Computed values

| Crystal | Symmetry | System | Method | Remark | Result |
|---|---|---|---|---|---|
| hafnium zirconate | Pc, no. 7 | Si_Hf–O_i pair, ferroelectric orthorhombic phase with alternating (001) planes of Hf and Zr, q = 0 | DFT (r2SCAN) | such values missed their lab check, which had only other elements | mean initial-state Zr 3d binding energy shift of 2 atoms at 3.5 Å from the defect centre, relative to the pristine crystal -0.12 eV; initial-state Hf 4f ΔBE referenced to the defect-free host (1 atom, distance to defect center 3.6 Å, algebraic minimum over 2 nonequivalent sites at that distance) -0.34 eV; initial-state Hf 4f core-level binding energy shift relative to the pristine crystal for an atom 3.6 Å from the defect center (higher value of 2 inequivalent site types at that distance) -0.04 eV; Zr 3d E_B(defective) − E_B(pristine) in the initial-state picture for an atom 3.6 Å from the defect centre 0.21 eV |
| baddeleyite (zirconium(IV) oxide) | - | Mg_Zr defect, net charge 0 e | DFT (r2SCAN) | such values missed their lab check, which had only other elements | Zr 3d E_B(defective) − E_B(pristine) in the initial-state picture for an atom 3.2 Å from the defect centre -0.14 eV; initial-state Zr 3d ΔBE referenced to the defect-free host (1 atom, distance to defect center 3.4 Å, algebraic minimum over 2 nonequivalent sites at that distance) -0.07 eV; initial-state Zr 3d core-level binding energy shift relative to the pristine crystal for an atom 3.4 Å from the defect center (higher value of 2 inequivalent site types at that distance) 0.07 eV; initial-state Zr 3d ΔBE referenced to the defect-free host (1 atom, distance to defect center 3.5 Å, algebraic minimum over 2 nonequivalent sites at that distance) -0.03 eV; initial-state Zr 3d core-level binding energy shift relative to the pristine crystal for an atom 3.5 Å from the defect center (higher value of 2 inequivalent site types at that distance) 0.07 eV; Zr 3d E_B(defective) − E_B(pristine) in the initial-state picture for an atom 3.6 Å from the defect centre 0.16 eV |